Computed values

At the AM05 level, ScZr3Ge2 (P-4m2) shows a formation enthalpy of -0.70 eV/atom.

According to r²SCAN+D3(BJ)+SOC, Lu2Sc3In2N7 (R3m) (remark: doubtful: it includes the strain energy of another functional's geometry) has a formation enthalpy of -1.56 eV/atom.

At the DFT-PBEsol level, HfNbCSn (P-6m2) shows a formation enthalpy of -0.68 eV/atom.

At the DFT-HSE06 level, Nb6CN5 (Amm2) shows a formation enthalpy of -1.15 eV/atom.